DFT results

When As on Si's site next to Si on C's site in 4H-SiC (P63mc) (4H polytype, charge 0, spin 1/2, on the hexagonal site of C and the quasi-cubic site of Si, about Cs symmetry, nucleus: C with 4 Si at 1.88 to 1.89 Å, 5.25 Å from the atom with the most spin) is calculated with PBEsol on HSE06 geometries (remark: this charge is never the stable one), the isotropic HFCC for ¹³C is 14.4 MHz, the axial component b of the carbon-13 hyperfine tensor (A∥ = a + 2b) is 0.16 MHz and the N↑ − N↓ in the atom's Voronoi cell is 0.003 electrons.
We ran PBEsol on HSE06 geometries on the point defect Au_C in cubic diamond (carbon) (charge 0, spin 3/2, about Td symmetry, nucleus: C with 4 C at 1.52 to 1.55 Å, 3.94 Å from the atom with the most spin, mean of 12 alike) and found that its isotropic HFCC for ¹³C is 11.4 MHz, its axial component b of the carbon-13 hyperfine tensor (A∥ = a + 2b) is 1.39 MHz and its N↑ − N↓ in the atom's Voronoi cell is 0.033 electrons.